Calculated properties

At the r2SCAN + a Boltzmann size-effect model level, tetragonal Mo3B2 (P4/mbm, #127) ((001) single crystal, transport along [100], fully diffuse surface scattering (p = 0)) (remark: not checked against measurements; its bulk resistivity comes from a calculation that missed its lab check) shows an electrical resistivity as a 5 nm thin film at 295 K of 27.3 μΩ·cm, an electrical resistivity as a 10 nm thin film at 295 K of 22.8 μΩ·cm and an electrical resistivity as a 20 nm thin film at 295 K of 20.8 μΩ·cm.
According to PBEsol, Pca2₁ HfO2 with 6.25% Ce on the cation sites ((111) film biaxially strained by +1%, one Hf30Ce2O64 SQS, P reversal in 32 f.u., lowest path found, path unconstrained) (remark: not checked against measurements) has a barrier height for polarization switching of 58.3 meV per formula unit.
At the r2SCAN level, Mn substituting for Ag at the (111) coherent twin boundary in cubic silver (Fm-3m, #225) (remark: not checked against measurements) shows a ΔE_seg (site adjacent to the fault plane, nearest position, negative = segregation favored) of 0.000 eV.
At the r2SCAN with HSE06 band edges level, La-site Pd in hexagonal lanthanum oxide (Δμi = 0 for all elements, relative to the elemental phases) (remark: not checked against measurements) shows a midgap formation energy of 7.93 eV and a most stable charge state with the Fermi level at midgap of -1 e.
According to r2SCAN, Na on Si's site in 3C-SiC (F-43m) (neutral, 3 unpaired electrons) has an off-centre shift of sodium relative to the lattice site of 0.02 Å.
At the LAK on r2SCAN geometries level, an H atom (of a hydroxyl; nearest O at 0.977 and 1.73 Å; its O has Ga at 1.88 Å (which has 4 O), Ga at 2.08 Å (5 O)) at interstitial H (charge +1; as a hydroxyl; nearest metals Ga at 2.4 Å, Ga at 2.5 Å, Ga at 2.5 Å, Ga at 2.7 Å and Ga at 2.8 Å) in Ga2O3 (amorphous) (remark: such values missed their lab check, which had only other elements; a learned potential made the glass) shows a ²H quadrupole coupling constant C_Q of 0.244 MHz and an electric field gradient asymmetry parameter of 0.07.
At the r2SCAN level, AuBe5 (F-43m) (r2SCAN structure) shows a vF (Fermi-surface average) of 9.26 ×10⁵ m/s.
At the r2SCAN level, N_O in amorphous In-Ga-Zn-O (In:Ga:Zn = 5:1:6) (charge 0, with N bonded to Zn at 1.84 Å, Ga at 1.87 Å, In at 2.10 Å) (remark: a learned potential made the glass) shows a net charge on that N (Bader partitioning) of -1.14 e.